compound  space group  system  method  density of states within about 0.2 eV of the Fermi energy [states/eV per atom]
HfNb2CN2  Immm  (001) surface, 18.8 Å film  DFT-PBEsol  0.421
(001)-oriented monoclinic TiGeSi surface  C2/c  6.5 Å thick film  DFT (LDA)  0.971
(101)-oriented tetragonal ZnIn2 surface  I4/mcm  6.6 Å thick film  DFT-PBE  0.536
(001)-oriented cubic ScB12 surface  -  3.7 Å thick film  optB88-vdW  0.419